Computed values

| Formula | Symmetry | System | Theory | Remark | Result |
|---|---|---|---|---|---|
| NbPbO$_{3}$ | Pm$\bar{3}$m | - | r2SCAN | - | volume 13.4 Å3/atom |
| Sc2InAl2N5 | R-3m | Mg substituting for Sc, 25% Mg | PBEsol | doubtful | total spin magnetic moment of the cell 0.231 μ_B; largest on-site spin moment 0.091 μ_B |
| CsPbBrCl2 | Pmn21 | - | PBE | doubtful: it includes the strain energy of another functional's geometry | E$_{form}$ -1.51 eV atom⁻¹ |
| Ti$_{2}$CaSrO$_{6}$ | I$\bar{4}$2m | barium atom occupying a strontium lattice site, 1 in every 4 substituted | r2SCAN | - | a-axis length 5.465 Å; lattice constant c 7.857 Å; ⟨d⟩ from the doped site to its 12 NNs 2.795 Å; volumetric strain based on volume per atom 1.046 % |
| FeNi | P2/m | (001) surface plane, 6.2 Å thick film | EAM (force field) | - | specific surface energy 1.33 J/m^2 |
| LiY3S3TeSe | P-6 | - | PBEsol | - | crystallographic density D$_{x}$ 2.999 g/cm3; mean nearest-neighbour distance 2.511 Å; a-axis length 9.308 Å; lattice constant c 4.254 Å; average distance between Se and its 3 nearest neighbours 2.733 Å; average distance between Te and its 3 nearest neighbours 2.980 Å |
| ZrPtGe2 | Pmn21 | (100) surface, 6.1 Å film | PBE | - | D(E) averaged from about 0.2 eV below to about 0.2 eV above E$_{F}$ 0.483 states/eV per atom |
| wurtzite magnesium telluride | - | (11$\bar{2}$0) surface plane, 6.8 Å thick film | LDA | - | ionisation energy 6.06 eV |
| W$_{5}$TaN$_{6}$ | P3m1 | oxygen atom occupying a nitrogen lattice site (site 1 of 6), 16.7% O-doped | r2SCAN | - | D(E) averaged from about 0.4 eV below to about 0.4 eV above E$_{F}$ 0.654 states/eV per atom |
| GaMo$_{2}$C MAX phase | P6$_{3}$/mmc | neutral gallium-on-molybdenum antisite defect, 32-atom supercell, elemental reference states | SevenNet-l3i5 (machine-learned potential) | - | defect formation energy 1.37 eV |
| NbTa$_{3}$K$_{4}$S$_{12}$ | R3m | - | PBEsol | doubtful: the gap is so narrow that the bands may be inverted | CBM effective mass 0.39 m0 |
| ordered GaTe$_{0.5}$Se$_{0.5}$ | P3m1 | bromine atom occupying a selenium lattice site (site 3 of 4), 1 in every 12 substituted | PBE+D3(BJ) | - | a-axis length 3.949 Å; lattice constant c 32.46 Å; ⟨d⟩ from the doped site to its 3 NNs 2.724 Å; volumetric strain based on volume per atom 0.489 % |